Task: estimate the r2SCAN+rVV10 result for WRu2Cu (space group Fm-3m).
Answer: atomic volume 13.6 Å3/atom